Simulation summary

B₅Re₂ScW₂ in Cmcm | r2SCAN | formation energy -0.46 eV/atom
AsLuS in P4/nmm | r2SCAN | formation energy -1.67 eV/atom
Ba₂Cs₂O₉U₂ in C2, spin polarisation off | r2SCAN | formation energy -3.08 eV/atom
BrIrTe in P3m1 | r²SCAN+rVV10 | formation energy -0.30 eV/atom
B₂NiV in Pnma | r2SCAN | formation energy -0.46 eV/atom
NaO₃Os in P2₁/m | r2SCAN | formation energy -1.45 eV/atom
BaCsO₄Pa in I4mm | PBEsol | formation energy -3.01 eV/atom
Ir₄Mn₅Pd in P4/mmm | PBE | formation energy -0.30 eV/atom